Calculated properties

- perovskite neodymium manganite, at a temperature of 300 K: r2SCAN+U cubic forces at classical thermal displacements percent of harmonic 15, four phonon percent of heat carrying phonons scattering 4, tunnelling percent of conductivity 7